First-principles data

r²SCAN+rVV10 predicts that Tb5C2Br9 in P21/c has an electron mass (at 17° from the normal to the ab plane) of 2.9 m_e and an electron mass (at 17° from a) of 19 m_e. r²SCAN predicts that CaNpO4 in C2/m has a magnetisation of 0.15 T. r²SCAN+rVV10 shifted to the HSE06 gap predicts that Cs2CeNp2S6 in C2/m has a refractive index at 589 nm (perpendicular to the ab plane) of 2.06, a refractive index at 589 nm (at 31° from a) of 2.56 and a refractive index at 589 nm (at 31° from b) of 3.33. r²SCAN+U+rVV10 gives MoF4 in Fmmm a volume of 12.5 Å³/atom. r²SCAN gives hexagonal Li2O2 in P6_3/mmc an electron mass (in the ab plane) of 2.6 m_e and an electron mass (along c) of 0.41 m_e. r²SCAN+rVV10 predicts that K2Cr2AsSe6 in C2/m has a net magnetic moment of 0.45 μB/atom. r²SCAN+rVV10 gives La2FeC in Immm a mean Bader basin volume (La) of 33.0 Å³, a mean Bader basin volume (Fe) of 22.1 Å³ and a mean Bader basin volume (C) of 13.6 Å³. r²SCAN predicts that LaNi6Ga4 in P-6m2 has a formation energy of -0.40 eV/atom. r²SCAN predicts that LaRh2Cu3 in P6/mmm has a shear modulus of 37.2 GPa, a Young's modulus of 102 GPa, a Poisson ratio of 0.37, a density of 9.27 g/cm³, a hydrostatic bulk modulus of 134 GPa and a universal anisotropy index of 1.6. r²SCAN gives Ni4Pd3Pt in I4/mmm a net magnetic moment of 0.63 μB/atom. r²SCAN+rVV10 gives Ag2In2SiSe6 in Cc an electron density of states mass of 0.16 m_e, an effective density of conduction states at 300 K of 1.6e+18 per cm³, a distance to the next conduction band of 1.03 eV, a hole mass of 1.0 m_e, a hole density of states mass of 1.1 m_e and an effective density of valence states at 300 K of 2.9e+19 per cm³. r²SCAN+rVV10 gives K2CaSn2S4 in C2/m a calculated least direct gap of 1.38 eV and a calculated band gap with spin-orbit coupling of 1.30 eV. Measurements on BaCeO3 (tetragonal perovskite) find a density of 6.363 g/cm³ (theoretical density). r²SCAN predicts that rhombohedral BaCeO3 has a density of 6.30 g/cm³. r²SCAN+rVV10 gives Na2Cr2TiTe6 in C2/m a site moments (Cr) of 3.14 μB and a site moments (Ti) of 0.19 μB. r²SCAN gives Ti4GeSi3 in P21/m an elastic constant (C11) of 310 GPa, an elastic constant (C12) of 79.2 GPa, an elastic constant (C13) of 80.7 GPa, an elastic constant (C22) of 276 GPa, an elastic constant (C23) of 113 GPa and an elastic constant (C33) of 226 GPa. r²SCAN gives IrPt5Zn6 in P2/m an electrons per atom (filled shells, Ir 5d) of 8.5, a band centre from the Fermi level (filled shells, Ir 5d) of -2.24 eV, an electrons per atom (filled shells, Pt 5d) of 9.3, a band centre from the Fermi level (filled shells, Pt 5d) of -3.31 eV, an electrons per atom (filled shells, Zn 3d) of 10 and a band centre from the Fermi level (filled shells, Zn 3d) of -7.26 eV. r²SCAN gives ScZr2InN in P4/mmm a resistivity times mean free path along worst axis of 20.0 ×10⁻¹⁶ Ω m². r²SCAN+rVV10 predicts that Rb2OsI2Br4 in Fmmm has a hole mass (along c) of 1.2 m_e and a hole mass (along b) of 1.4 m_e. r²SCAN+U predicts that SrMo3O6(PO4)2 in P2_1/m has a Curie Weiss temperature of -225 K. r²SCAN+rVV10 gives InTi4Se8 in R-3m a bulk modulus of 33 GPa. r²SCAN predicts that Fe5Ni2Pt in I4/mmm has an interband ε2 (3 eV) of 16 and an interband ε2 (5 eV) of 6.3. r²SCAN gives ScZr2Ir3 in P-3m1 an interband ε2 (3 eV) of 12 and an interband ε2 (5 eV) of 14. r²SCAN+U predicts that Sr2CrTaO6 in I4/m has an electron density of states mass of 1.8 m_e, an effective density of conduction states at 300 K of 6.1e+19 per cm³, a distance to the next conduction band of its spin of 0.22 eV, a hole mass of 3.1 m_e, a hole density of states mass of 4.9 m_e and an effective density of valence states at 300 K of 2.7e+20 per cm³. r²SCAN gives Nb2C in P-3m1 a reflectance (450 nm) of 50 %, a reflectance (550 nm) of 52 %, a reflectance (633 nm) of 54 % and a reflectance (650 nm) of 54 %.